We ran non-spin-polarized r²SCAN+rVV10//rev-vdW-DF2 on the reaction Mo(CH3)Cl* → Mo(CH3)* + Cl* on Mo(321) (remark: the same calculation in rev-vdW-DF2 missed its lab check; these minima needn't be the lowest) and found that its E<sub>TS</sub> − E<sub>min</sub>, with min the local minimum just before the transition state is 0.057 eV and its intrinsic reverse barrier from the local minimum adjoining the transition state on the product side is 0.060 eV. We ran non-spin-polarized r²SCAN+rVV10//rev-vdW-DF2 in VASP on the reaction Ru(dmbd)(CO)* → Ru(dmbd)* + CO* on Ru(0001) (dmbd: 2,3-dimethylbutadiene) (remark: the same calculation in rev-vdW-DF2 missed its lab check; these minima needn't be the lowest) and found that its E<sub>TS</sub> − E<sub>min</sub>, with min the local minimum just before the transition state is 0.078 eV and its intrinsic reverse barrier from the local minimum adjoining the transition state on the product side is 0.004 eV.